DFT results

Calculations on Pm-3n V3Sn(111) on R-3m RbNdO2(0001) with r2SCAN+rVV10 with HSE06 band edges (remark: this method failed a lab check: a barrier's change between two metals on one substrate; 4f levels left out) yield a φBn of 4.05 eV and a φBp of 0.739 eV.